Experiment gives Be2Nb (Fd-3m) a formation enthalpy of -14.6 kcal/mol (298 K).
Q: What does RPA@r2SCAN give for Be2Nb [P6/mmm, no. 191]?
A: The formation energy from the elements is -0.21 eV atom⁻¹.

Task: estimate the PET-MAD-S 1.6 (machine-learned potential) result for Sr2MgCrO6 [I4/m, no. 87] (remark: doubtful; without LO-TO splitting).
Answer: maximum zone-center phonon frequency (no LO-TO splitting) 785 1/cm

Task: estimate the LDA result for WMoIrRh [Pmmm].
Answer: density of electronic states g(E) within roughly 0.2 eV on either side of the Fermi level 0.491 states/eV per atom and mean carrier speed at the Fermi energy 7.173 10⁵ m/s

Task: estimate the PBEsol result for B2 NiMn (under uniaxial strain of +3% in the [001] direction) (remark: without LO-TO splitting).
Answer: maximum zone-center phonon frequency (no LO-TO splitting) 263 1/cm

Q: What does HSE06 give for SrCaSc2P2O2 [Pm, no. 6]?
A: The formation energy from the elements is -2.24 eV atom⁻¹.

Task: estimate the r2SCAN result for In5PSb4 [R3m, no. 160] (+3% biaxial strain parallel to (0001), zero out-of-plane strain).
Answer: average distance from each atom to its closest neighbor 2.801 Å, d_min(In–first shell) 2.586 Å and longest In–X distance (X = first-shell neighbor) 2.877 Å

Task: estimate the PET-OMat-S (machine-learned potential) result for Y2S3 [C2/m, no. 12] (constrained to the Sc2S3 lattice).
Answer: minimum optical phonon frequency ω_min at the Γ point (imaginary modes negative) 98.78 1/cm

Task: estimate the r2SCAN-L result for NaTlSe2 [P-6m2, no. 187].
Answer: formation energy from the elements -0.65 eV atom⁻¹